First-principles data

| Crystal | System | Method | Remark | Result |
|---|---|---|---|---|
| amorphous InGaZnO4 (cooled at 3 K/ps) | Ga atom (bonded to 4 O at 1.81 to 1.97 Å) (the higher in coupling of 2 such), defect-free, quenched sample 2 | r2SCAN with semicore states | such values missed their lab check; a learned potential made the glass | gallium-71 quadrupolar coupling C_Q 27.8 MHz |
| amorphous Ga-Zn mixed oxide with a molar Ga-to-Zn ratio of 1:1 | Ga atom (bonded to 3 O; to 4 O without the defect; 1.84 Å from the defect) at an O vacancy (charge 0; the missing O was bonded to 2 Ga and 2 Zn; nearest metals Zn at 1.7 Å, Ga at 1.8 Å, Ga at 1.8 Å, Zn at 2.6 Å and Zn at 3.1 Å) | LAK on r2SCAN geometries | such values missed their lab check; a learned potential made the glass | gallium-71 quadrupolar coupling C_Q 28.7 MHz |
| amorphous Ga-Zn mixed oxide with a molar Ga-to-Zn ratio of 5:1 | Ga atom (bonded to 5 O at 1.87 to 1.94 Å), quenched structure 1, no defects | HSE06 on r2SCAN geometries | such values missed their lab check; a learned potential made the glass | gallium-71 quadrupolar coupling C_Q 12.2 MHz |
| a-In–Ga–Zn–O with cation ratio In:Ga:Zn = 1:3:2 | Ga atom (bonded to 4 O at 1.84 to 1.86 Å), quenched structure 5, no defects | r2SCAN with semicore states | such values missed their lab check; a learned potential made the glass | gallium-71 quadrupolar coupling C_Q -11.4 MHz |
| a-In–Ga–Zn–O with cation ratio In:Ga:Zn = 2:3:1 | Ga atom (bonded to 5 O; to 4 O without the defect; 2.96 Å from the defect) at interstitial H (charge -1; as H on metal; nearest metals Zn at 1.6 Å, Ga at 1.9 Å, Zn at 2.3 Å, Ga at 2.8 Å and Ga at 3.0 Å) | r2SCAN | such values missed their lab check; a learned potential made the glass; usually not the lowest form at this charge | gallium-71 quadrupolar coupling C_Q -20.2 MHz; electric-field-gradient (EFG) asymmetry η 0.84 |
| a-In–Ga–Zn–O with cation ratio In:Ga:Zn = 1:1:2 | Ga atom (neighbours O at 1.83, 1.88 and 1.89 Å; H at 1.55 Å; nearest metal In at 2.89 Å; 1.55 Å from the defect) at an O vacancy holding one H (charge -1; as H on metal; the missing O was bonded to 2 Ga and 1 Zn; nearest metals Ga at 1.6 Å, Zn at 2.0 Å, In at 3.0 Å, Zn at 3.2 Å and Zn at 3.4 Å) | HSE06 on r2SCAN geometries | such values missed their lab check; a learned potential made the glass; it may ionize in a larger cell; metals trap two of the electrons, and in HSE06 such forms are almost never as stable as charge +1; includes a lasting rearrangement of the glass | gallium-71 quadrupolar coupling C_Q -23.5 MHz; electric-field-gradient (EFG) asymmetry η 0.63 |
| Ga2O3 with an amorphous structure | Ga atom (bonded to 5 O; to 6 O without the defect; 2.23 Å from the defect) at an O vacancy holding two H (charge +2; as one H on metal and a hydroxyl; the missing O was bonded to 4 Ga; nearest metals Ga at 1.8 Å, Ga at 2.1 Å, Ga at 2.2 Å, Ga at 2.4 Å and Ga at 3.3 Å) | HSE06 on r2SCAN geometries | such values missed their lab check; a learned potential made the glass | gallium-71 quadrupolar coupling C_Q -12.5 MHz |
| a-In–Ga–Zn–O with cation ratio In:Ga:Zn = 2:1:1 | Ga atom (bonded to 4 O; 3.76 Å from the defect) at interstitial H (charge -1; as H on metal; nearest metals Zn at 1.5 Å, Ga at 2.1 Å, In at 2.6 Å, In at 3.2 Å and Ga at 3.5 Å) | r2SCAN | such values missed their lab check; a learned potential made the glass; usually not the lowest form at this charge | gallium-71 quadrupolar coupling C_Q 18.7 MHz; electric-field-gradient (EFG) asymmetry η 0.35 |
| amorphous In-Ga-Zn oxide (In:Ga:Zn = 3:1:1) | Ga atom (bonded to 5 O at 1.82 to 2.12 Å), defect-free, quenched sample 1 | r2SCAN | such values missed their lab check; a learned potential made the glass | gallium-71 quadrupolar coupling C_Q 21.5 MHz; electric-field-gradient (EFG) asymmetry η 0.31 |
| a-In–Ga–Zn–O with cation ratio In:Ga:Zn = 2:2:1 | Ga atom (bonded to 4 O; 2.38 Å from the defect) at interstitial H (charge +1; as a hydroxyl; nearest metals Ga at 2.4 Å, In at 2.5 Å, Ga at 2.5 Å, Zn at 2.6 Å and Ga at 2.9 Å) | HSE06 on r2SCAN geometries | such values missed their lab check; a learned potential made the glass | gallium-71 quadrupolar coupling C_Q -11.6 MHz |
| a-In–Ga–Zn–O with cation ratio In:Ga:Zn = 1:3:6 | Ga atom (bonded to 4 O; 3.81 Å from the defect) at an O vacancy holding one H (charge +1; as H on metal; the missing O was bonded to 1 Ga and 2 Zn; nearest metals Ga at 1.8 Å, Zn at 1.9 Å, Zn at 2.3 Å, Zn at 2.6 Å and Ga at 3.3 Å) | HSE06 on r2SCAN geometries | such values missed their lab check; a learned potential made the glass | gallium-71 quadrupolar coupling C_Q -23.5 MHz |
| amorphous In-Ga-Zn oxide (In:Ga:Zn = 1:1:4) | Ga atom (bonded to 4 O; 2.93 Å from the defect) at an O vacancy (charge 0; the missing O was bonded to 1 In, 1 Ga and 1 Zn; nearest metals In at 1.1 Å, Zn at 1.8 Å, Ga at 2.9 Å, Zn at 3.1 Å and Zn at 3.3 Å) | r2SCAN | such values missed their lab check; a learned potential made the glass | gallium-71 quadrupolar coupling C_Q 23.5 MHz; electric-field-gradient (EFG) asymmetry η 0.37 |
| amorphous In-Ga mixed oxide with a molar In-to-Ga ratio of 1:5 | Ga atom (bonded to 4 O at 1.82 to 1.84 Å), quenched structure 2, no defects | HSE06 on r2SCAN geometries | such values missed their lab check; a learned potential made the glass | gallium-71 quadrupolar coupling C_Q 13.0 MHz |
| a-In–Ga–Zn–O with cation ratio In:Ga:Zn = 2:1:2 | Ga atom (neighbours O at 1.86, 1.89 and 1.90 Å; H at 1.60 Å; nearest metal Ga at 2.99 Å; 1.6 Å from the defect) at interstitial H (charge -1; as H on metal; nearest metals Ga at 1.6 Å, Ga at 2.1 Å, Zn at 2.9 Å, Ga at 3.2 Å and Ga at 3.2 Å) | HSE06 on r2SCAN geometries | such values missed their lab check; a learned potential made the glass; usually not the lowest form at this charge | gallium-71 quadrupolar coupling C_Q -10.6 MHz; electric-field-gradient (EFG) asymmetry η 0.53 |
| a-In–Ga–Zn–O with cation ratio In:Ga:Zn = 1:4:1 | Ga atom (bonded to 4 O at 1.82 to 1.94 Å), quenched structure 2, no defects | HSE06 on r2SCAN geometries | such values missed their lab check; a learned potential made the glass | gallium-71 quadrupolar coupling C_Q 25.1 MHz |
| a-In–Ga–Zn–O with cation ratio In:Ga:Zn = 3:1:2 | Ga atom (bonded to 4 O; 3.56 Å from the defect) at an O vacancy (charge 0; the missing O was bonded to 3 In; nearest metals In at 1.8 Å, In at 1.8 Å, In at 2.1 Å, Ga at 3.6 Å and Zn at 3.7 Å) | LAK on r2SCAN geometries | such values missed their lab check; a learned potential made the glass | gallium-71 quadrupolar coupling C_Q -10.6 MHz |
| amorphous In-Ga-Zn oxide (In:Ga:Zn = 5:1:6) | Ga atom (bonded to 4 O at 1.80 to 1.85 Å), defect-free, quenched sample 2 | r2SCAN with semicore states | such values missed their lab check; a learned potential made the glass | gallium-71 quadrupolar coupling C_Q 10.6 MHz |
| amorphous In-Ga mixed oxide with a molar In-to-Ga ratio of 3:1 | Ga atom (bonded to 4 O at 1.84 to 1.87 Å), quenched structure 3, no defects | r2SCAN with semicore states | such values missed their lab check; a learned potential made the glass | gallium-71 quadrupolar coupling C_Q 12.5 MHz |
| amorphous In-Ga mixed oxide with a molar In-to-Ga ratio of 1:1 | Ga atom (bonded to 5 O at 1.85 to 2.35 Å), quenched structure 2, no defects | HSE06 on r2SCAN geometries | such values missed their lab check; a learned potential made the glass | gallium-71 quadrupolar coupling C_Q -24.3 MHz |